Computed values

Compound	System	Method	Remark	Adsorption energy of the intact molecule, negative when bound [eV]
amorphous SiO2 with 4.1 OH per nm²	SiH3(NSi2H6) adsorbed, 1.45 nm² cell	HSE06-D3(BJ)//r2SCAN+rVV10	not checked against measurements; one patch of a glass that a learned potential made; the slab has a lower form	-0.92
clean (110) surface of tungsten	tetrakis(dimethylamido)hafnium adsorbed on a full inhibitor layer of methanethiol (bound by MeSH → CH3S* + ½ H2; 8.1 per nm²), less one molecule per cell,, cell footprint 1.48 nm²	rev-vdW-DF2//r2SCAN+rVV10	not checked against measurements; the reference layer relaxed to a lower form	-0.67
OH-terminated amorphous Al2O3 (7.2 OH nm⁻²)	butyltrihydroxysilane adsorbed, cell footprint 1.11 nm²	optB88-vdW//r2SCAN+rVV10	not checked against measurements; one patch of a glass that a learned potential made; the slab has a lower form	-2.11
clean (0001) surface of ruthenium	tricarbonyl(trimethylenemethane)ruthenium adsorbed on a full inhibitor layer of aniline (bound by aniline → C6H6N* + ½ H2; 1.9 per nm²), less one molecule per cell,, cell footprint 1.57 nm²	r2SCAN+rVV10	not checked against measurements	-4.01
β-Si3N4(0001) with 6.0 OH and 6.0 NH per nm²	H2 adsorbed on a full inhibitor layer of (dimethylamino)trimethylsilane (bound by SiMe3(NMe2) + H* → SiC3H9* + C2H7N; 2.0 per nm²), 1.50 nm² cell	ωB97M-V//r2SCAN+rVV10	r2SCAN+rVV10 missed its lab check on layers' densities and losses; the slab has a lower form	-0.03
clean (100) surface of copper	HfCl4 adsorbed, cell footprint 1.01 nm²	r2SCAN+rVV10	-	-1.71
bare Mo(110)	MoCl5 adsorbed on a full inhibitor layer of pentanenitrile (bound by BuCN → C5H8N* + ½ H2; 2.6 per nm²), 1.54 nm² cell	optB88-vdW//r2SCAN+rVV10	not checked against measurements	-1.90
wz-CoO(0001) with 5.7 bridging OH nm⁻², as a model of the native oxide on cobalt	bis(ethylcyclopentadienyl)ruthenium adsorbed, cell footprint 1.40 nm²	r2SCAN+rVV10	not checked against measurements	-1.05
bare TiN(100)	butylphosphonic acid adsorbed, 1.16 nm² cell	rev-vdW-DF2//r2SCAN+rVV10	not checked against measurements; the adsorbed molecule has all but reacted	-1.46